Q: What does HSE06 on r2SCAN geometries give for an In atom (with a share of the trapped electrons; neighbours O at 2.12, 2.19, 2.39 and 2.42 Å; nearest metal In at 3.10 Å; 1.85 Å from the defect) at an O vacancy (charge 0; the missing O was bonded to 3 In; nearest metals In at 1.8 Å, In at 1.9 Å, In at 2.5 Å, In at 3.2 Å and Zn at 3.5 Å) in amorphous In-Ga-Zn oxide (In:Ga:Zn = 2:1:2) (remark: such values missed their lab check, which had only other elements; a learned potential made the glass)?
A: The quadrupole coupling C_Q of ¹¹⁵In is 273 MHz and the field-gradient asymmetry η is 0.33.

Q: What does DFT-r2SCAN give for monoclinic (P21/c) ZrO2 with Al on 12.5% of the cation sites and Mo on 6.25% of the cation sites (stress-free, one quasi-random Zr26Al4Mo2O64 cell) (remark: not checked against measurements; the monoclinic phase is strongly distorted)?
A: The shortest edge of the pseudocubic cell is 5.101 Å, the middle edge of the pseudocubic cell is 5.112 Å and the longest edge of the pseudocubic cell is 5.360 Å.

Q: What does harmonic transition-state theory on rev-vdW-DF2 give for the decomposition of surface-bound Al(CH₃)Cl to surface-bound Al(CH₃) and chlorine adatom on Ru(0001) (remark: this method missed its lab check on barriers)?
A: The log10 of the forward rate constant in s⁻¹ (200 °C) is 12.2, the log10 of the forward rate constant in s⁻¹ (300 °C) is 12.2, the log10 of the forward rate constant in s⁻¹ (400 °C) is 12.2 and the log10 of the backward rate constant in s⁻¹ (300 °C, per site at unit coverages) is 8.6.

Task: estimate the DFT-HSE06 result for an O vacancy with added N near the interface of amorphous SiO2 on amorphous InGaZnO4 (model 2) (6.6 Å into the amorphous InGaZnO4 from interface 1) (remark: one site in one model; not checked against measurements).
Answer: binding energy (positive if bound) relative to a free N atom (charge 0 before and after) 5.18 eV and binding energy (positive if bound) relative to a free N atom (Fermi level at the CBM of amorphous InGaZnO4) 6.57 eV

Q: What does PBEsol ΔSCF on HSE06 geometries give for an O atom (bonded to 1 Si at 1.65 Å and 2 Hf at 2.14 to 2.32 Å; 2.3 Å from the defect's centre; 1.2 Å into the amorphous HfO2 from the interface) at an O vacancy (charge +2; 2.7 Å into the amorphous HfO2 from the interface) in a stack of amorphous HfO₂ film on amorphous SiO₂ (remark: atoms' shifts narrowly missed their lab check; one small model of the interface; includes a wider rearrangement of the stack)?
A: The core-level O 1s binding-energy shift (relative to the mean line inside the amorphous HfO2 without the defect) is 1.89 eV, the initial-state part of the O 1s shift (relative to the mean line inside the amorphous HfO2 without the defect) is 1.35 eV and the final-state (screening) part of the O 1s shift (relative to the mean line inside the amorphous HfO2 without the defect) is 0.54 eV.

Task: estimate the DFT-r2SCAN result for a Ga atom (bonded to 4 O; 3.93 Å from the defect) at an O vacancy holding two H (charge 0; as two H on metals; the missing O was bonded to 1 Ga and 2 Zn; nearest metals Zn at 1.7 Å, Ga at 2.2 Å, Zn at 2.6 Å, Zn at 3.3 Å and Ga at 3.7 Å) in low-density amorphous InGaZnO₄ (5.53 g/cm³) (remark: such values missed their lab check; a learned potential made the glass; includes a lasting rearrangement of the glass).
Answer: quadrupole coupling C_Q of ⁷¹Ga -18.8 MHz and field-gradient asymmetry η 0.63

Q: What does binary-encounter-Bethe (BEB) theory on Hartree-Fock orbitals with an ωB97M-V threshold give for gaseous Rh(acac)(C4H6) (name: (acetylacetonato)(butadiene)rhodium) (remark: not checked against measurements; Hartree-Fock's electronic state may differ from DFT's)?
A: The electron-impact ionization rate coefficient (Maxwellian electrons, kT = 2 eV) is 1e-15 m³/s, the electron-impact ionization rate coefficient (Maxwellian electrons, kT = 3 eV) is 6.6e-15 m³/s, the electron-impact ionization rate coefficient (Maxwellian electrons, kT = 5 eV) is 3.8e-14 m³/s and the electron-impact ionization rate coefficient (Maxwellian electrons, kT = 10 eV) is 1.9e-13 m³/s.

Task: estimate the RPBE//rev-vdW-DF2 result for the reaction Si(CH3)(OC(CH3)(CHC(CH3)(O)))* → acac* + SiCH3* on Co(0001) (acac: acetylacetonate).
Answer: activation barrier from the adsorbed reactant 0.62 eV

Q: What does LAK on r2SCAN geometries give for an O atom (bonded to 4 Zn; 2.34 Å from the defect) at interstitial H (charge +1; as a hydroxyl; nearest metals Zn at 2.5 Å, Zn at 2.6 Å, Zn at 2.6 Å, Zn at 2.7 Å and Zn at 2.7 Å) in non-crystalline In-Zn oxide of metal composition In:Zn = 1:1 (remark: such values missed their lab check; a learned potential made the glass; the structure isn't a minimum in HSE06; includes a lasting rearrangement of the glass)?
A: The quadrupole coupling C_Q of ¹⁷O is 1.96 MHz.

Task: estimate the r2SCAN with HSE06 band edges result for Br on Ge's site in zinc-blende GeSi in F-43m (in the growth that favours it most, with chemical potentials relative to the elements of -1.15 eV for Br and 0 eV for Ge) (remark: not converged with the cell's size; not checked against measurements).
Answer: formation energy with Fermi level at valence band top (charge -1) 5.80 eV and formation energy with Fermi level at valence band top (charge -2) 7.01 eV

Q: What does r2SCAN+rVV10 give for a surface Al atom (bonded to 3 O, and to F of the adsorbate; 0.3 Å above the adsorbate-free surface's top heavy atom) beside reacted WF6 (split into F4W (on Al and O) and 2 × F (on Al)) on bare alpha-Al₂O₃ (0001) (θ = 0.73 nm⁻²) (remark: other products may be lower)?
A: The shortest bond length Al-O is 1.69 Å, the longest bond length Al-O is 1.83 Å and the bond length Al-F (to the adsorbate) is 1.74 Å.

Q: What does transition-state theory on rev-vdW-DF2//r2SCAN+rVV10 give for the reaction C3H9Si* + NH3 → C3H11NSi + H* at a full inhibitor layer of (dimethylamino)trimethylsilane (bound by SiMe3(NMe2) + H* → SiC3H9* + C2H7N; 2.8 per nm²) on amorphous SiO₂ surface with an OH density of 4.1 nm⁻² (in-plane cell area 1.45 nm², pressure of the gas 10 Pa) (remark: r2SCAN+rVV10 missed its lab check on layers' densities and losses; one patch of a glass that a learned potential made; the slab has a lower form)?
A: The Arrhenius activation energy of the reaction from the adsorbed state (250 °C) is 1.18 eV, the log10 of the rate constant of the reaction from the adsorbed state in s⁻¹ (250 °C) is -0.8, the log10 of the reverse rate constant in s⁻¹ (250 °C) is 4.1, the Arrhenius activation energy of desorption of the gaseous product (250 °C) is 0.76 eV, the log10 of the rate constant of desorption of the gaseous product in s⁻¹ (250 °C) is 10.9 and the log10 of the reaction probability per collision (250 °C) is -14.1.

Q: What does HSE06 on r2SCAN+rVV10 geometries give for B3-type GaN with Dy at 25% cation-site occupancy (cell and ions relaxed to zero stress, single Ga₃₆Dy₁₂N₄₈ SQS cell) (remark: not checked against measurements)?
A: The energy relative to the wurtzite phase is 79.7 meV per formula unit.

Q: What does HSE06 ΔSCF on r2SCAN geometries give for a Ga atom (neighbours O at 1.83, 1.83, 1.83 and 1.89 Å; nearest metal Zn at 2.82 Å; 3.97 Å from the defect) at interstitial H (charge +1; as a hydroxyl; nearest metals Zn at 2.2 Å, Zn at 2.4 Å, Ga at 2.4 Å, Zn at 2.5 Å and Zn at 2.5 Å) in amorphous In-Ga-Zn oxide (In:Ga:Zn = 1:3:2) (remark: not checked against measurements; a learned potential made the glass; without the cell's charged background, about 0.2 eV higher per unit of positive charge)?
A: The core-level Ga 2p binding-energy shift (relative to its element's mean in the defect-free film) is 0.12 eV.

Q: What does r2SCAN on HSE06 geometries give for Fe substituting for Hf (Fe_Hf) in monoclinic HfO₂ in P2₁/c, No. 14 (charge -1, spin 5/2, about C1 symmetry, nucleus: O with 2 Hf at 2.02 to 2.03 Å and 1 Fe at 2.06 Å, 2.06 Å from the atom with the most spin) (remark: in a test radical the isotropic part was over 25% off the all-electron value)?
A: The isotropic ¹⁷O hyperfine coupling a is -12.7 MHz and the axial ¹⁷O hyperfine coupling b (A∥ = a + 2b) is -3.78 MHz.

Q: What does CCSD(T)//ωB97X-D3(BJ) give for the gas-phase reaction e + SbOF₂ → SbOF + F⁺ + 2e (remark: not checked against measurements)?
A: The thermochemical threshold energy at 0 K is 20.23 eV.

Q: What does rev-vdW-DF2 give for one Cs atom on suspended single-layer 1H-TaS₂ containing one Ta vacancy (at its adsorption site)?
A: The Bader charge of Cs is 0.88 e, the Hirshfeld moment of Cs is 0.00 μB, the net spin moment is 0 μB and the shortest Cs-S distance is 3.31 Å.

Task: estimate the optB88-vdW//rev-vdW-DF2 result for Al₅W (101̄2) in P6₃22, No. 182 (outer planes as cut: AlW/Al2/AlW/Al2 at depths of 0.0/0.5/1.0/1.5 Å) (remark: not checked against measurements).
Answer: work function 4.44 eV

Q: What does CCSD(T)//ωB97X-D3(BJ) give for the gas-phase proton-transfer reaction WF₆ + N₂H₄ → W(NH₂NH)F₅ + HF (remark: the same calculation in ωB97M-V missed its lab check on transition metals' reaction enthalpies)?
A: The reaction enthalpy at 298 K is -3.4 kJ/mol.

Task: estimate the transition-state theory on optB88-vdW//r2SCAN+rVV10 result for the reaction [C4H9S]* + Mo(MeCp)(CO)2(NO) → [C4H9S]Mo(MeCp)(CO)(NO)* + CO (Mo(MeCp)(CO)2(NO) = dicarbonyl(methylcyclopentadienyl)(nitrosyl)molybdenum) at a full inhibitor layer of butanethiol (bound by BuSH → C4H9S* + ½ H2; 5.6 per nm²), less one molecule per cell, on bare TiN(100) (1.78 nm² cell, gas at 10 Pa) (remark: not checked against measurements; an unconfirmed saddle; other bonds change too; the reference layer relaxed to a lower form; with estimated vibrations).
Answer: log10 of the net rate per site in s⁻¹, ignoring competing reactions (150 °C) -22.7, log10 of the net rate per site in s⁻¹, ignoring competing reactions (250 °C) -19.0 and log10 of the net rate per site in s⁻¹, ignoring competing reactions (350 °C) -16.5

Q: What does r2SCAN+rVV10 give for the removal of one surface atom as InCl3(g) on initially bare (110)-oriented InP after a surface uptake of 4.1 × 10¹⁴ HCl/cm² (simulation cell with a 1.47 nm² cross-section parallel to the surface) (remark: not checked against measurements; an upper bound)?
A: The removal energy (at the easiest site found, with any ligands taken from the surface) is 4.39 eV.

Q: What does DFT-r2SCAN give for an O atom (bonded to 4 In; 2.81 Å from the defect) at an O vacancy (charge 0; the missing O was bonded to 3 In; nearest metals In at 1.7 Å, In at 2.1 Å, In at 2.3 Å, In at 3.3 Å and In at 4.0 Å) in am-In₂O₃ (remark: such values missed their lab check; a learned potential made the glass; the structure isn't a minimum in HSE06; it may ionize in a larger cell; the sign means little, as η is near 1)?
A: The quadrupole coupling C_Q of ¹⁷O is -4.00 MHz and the field-gradient asymmetry η is 0.97.

Q: What does PBE0-D3(BJ) give for the gas-phase reaction Ge(CH2tBu)Cl3 → GeCl3 + CH2tBu?
A: The Ge-C distance to the leaving ligand in the reactant is 1.939 Å, the total Wiberg-Mayer bond order to the leaving ligand is 0.88, the relaxed force constant of the bond that breaks is 248 N/m, the Bader charge on the leaving ligand in the reactant is -0.19 e and the electronic dissociation energy to unrelaxed fragments is 352 kJ/mol.

Q: What does r2SCAN + a Boltzmann size-effect model give for ScNiAl₂ in Cmcm, No. 63 ((110) single crystal, in-plane transport perpendicular to [11̄0], fully diffuse surface scattering (p = 0)) (remark: not checked against measurements; its bulk resistivity comes from a calculation that missed its lab check)?
A: The square-wire resistivity at 295 K (5 nm wide) is 69.7 μΩ cm, the square-wire resistivity at 295 K (10 nm wide) is 48.1 μΩ cm and the square-wire resistivity at 295 K (20 nm wide) is 36.5 μΩ cm.

Q: What does HISS give for V_O + N near the interface of a-HfO₂ on a-InGa₃Zn₂O₈ (distance from interface 1 into the amorphous HfO₂: 2.0 Å) (remark: one site in one model; a metastable level in HSE06; the same calculation in HSE06 missed its lab check)?
A: The transition level above valence band of amorphous InGa3Zn2O8 (0/-1) is 2.72 eV.

Task: estimate the ωB97M-V//PBE0-D3(BJ) in PySCF result for the gas-phase reaction CH3N(CH3)CH2CHNCH3 → HN(CH3)2 + CH2CHNCH2 (remark: not checked against measurements).
Answer: reaction enthalpy at 298 K 85.2 kJ/mol

Task: estimate the DFT-HSE06 result for Li on Mg's site in MgO in Fm-3m.
Answer: distance from the Li atom to its nearest neighbour, O (charge 0) 1.96 Å and displacement of the Li atom from the lattice site (charge 0) 0.19 Å

Q: What does collision-limit rate theory on PBE0-D3(BJ)//ωB97X-D3(BJ) give for the gas-phase proton-transfer reaction CuI + HCOOH → Cu(HCOO) + HI (remark: the same calculation in ωB97M-V missed its lab check on rates; no saddle was found, and the real rate may be far lower)?
A: The log10 of an upper bound on the rate constant in cm³ molecule⁻¹ s⁻¹ (100 °C, high-pressure limit) is -23.1, the log10 of an upper bound on the rate constant in cm³ molecule⁻¹ s⁻¹ (200 °C, high-pressure limit) is -20.3, the log10 of an upper bound on the rate constant in cm³ molecule⁻¹ s⁻¹ (300 °C, high-pressure limit) is -18.4 and the log10 of an upper bound on the rate constant in cm³ molecule⁻¹ s⁻¹ (400 °C, high-pressure limit) is -17.1.

Task: estimate the DFT-PBEsol result for Co_6/CH₃–Si(111) (one CH₃ on each top-layer Si atom) (lowest total energy among the structures sampled, no cluster-surface reaction) (remark: the same calculation in r2SCAN+rVV10 missed its lab check; an atom lies within the surface; includes the cost of raising sunken adatoms to the surface; a larger cell may hold a lower, longer shape; rests on an intact structure that is metastable against reacting with the surface).
Answer: binding energy per atom against isolated adatoms (positive if bound) -1.22 eV

Task: estimate the scalar-relativistic ωB97M-V result for an isolated pair of neutral Li and Xe atoms (lowest electronic state found, head-on collision, by centre-of-mass energy) (remark: not checked against measurements).
Answer: distance of closest approach (at 1000 eV) 0.3426 Å and distance of closest approach (at 3000 eV) 0.2079 Å

Task: estimate the DFT-r2SCAN result for Zr substituting for La (Zr_La) in hexagonal La₂O₃ (net magnetization 1 μB (q = 0), 0 μB (q = -1)).
Answer: mass-weighted displacement ΔQ between the charge states (0/-1) 2.19 amu^½ Å and largest displacement of an atom between the charge states (0/-1) 0.09 Å

Task: estimate the rev-vdW-DF2 result for CH₃C(CH)CH(ads) → CH₂C(CH)CH(ads) + H(ads) on hexagonal MoSi₂(101̄1) (Si termination) (remark: not checked against measurements).
Answer: reaction energy (each species adsorbed separately) 0.22 eV